DFT results

optB86b-vdW run on rhombohedral LuYCu2O4 (space group R-3m, #166) finished: V/N = 15.0 A^3/atom
DFT-r2SCAN run on orthorhombic CeZnZr3N6 (space group Cmc21, #36), neutral vacancy on the N sublattice (V_N), N-rich finished: formation energy E_f = 1.60 eV
r2SCAN+U+rVV10 (on a learned potential's structures, which DFT didn't relax again where its forces were small, with any size correction from that potential's own relaxations) run on monoclinic Sr2NiF6 (space group P21/c, #14) finished: migration energy for vacancy-mediated F diffusion along the most favorable pathway = 0.10 eV
r2SCANh run on monoclinic BiTa8V7O40 (space group Cm, #8) finished: V/N = 16.4 A^3/atom
DFT-HSE06 run on trigonal NiCo2MnNb2O9 (space group P-3, #147) finished: theoretical direct band gap = 2.91 eV
HSEsol run on tetragonal SrAlBO4 (space group I-4, #82) finished: V/N = 12.3 A^3/atom
DFT-r2SCAN run on orthorhombic K3Cu2Au12 (space group Cmmm, #65) finished: magnetization M = 0.00 Bohr magnetons per atom
DFT-r2SCAN run on monoclinic Hg5Cd5Te2S8 (space group P21, #4), neutral vacancy on the Cd sublattice (V_Cd) finished: change in total cell magnetization due to one vacancy = 0.00 μB